Simulation summary

When an O atom (bonded to 1 Ga and 2 Zn; 2.72 Å from the defect) at interstitial H (charge -1; as H on metal; nearest metals Ga at 1.6 Å, Zn at 2.9 Å, Ga at 3.2 Å, In at 3.2 Å and Ga at 3.3 Å) in InGaZnO4 (amorphous) is calculated with HSE06 on r²SCAN geometries (remark: such values missed their lab check; a learned potential made the glass; usually not the lowest form at this charge), the C_Q(¹⁷O) is 5.56 MHz.